Computed values

K2PdC2 in P-3m1 by PBEsol (remark: doubtful) → hole mass (harmonic mean over directions) 0.732 m_e
lead tin titanium oxide (Pb₂SnTiO₆) in P4mm, uniaxial strain ε = +2.4% along [110] by PBE → hole mass (harmonic mean over directions) 0.628 m_e, energy relative to the unstrained cell 3.462 meV/atom, uniaxial stress, positive in tension 3.415 GPa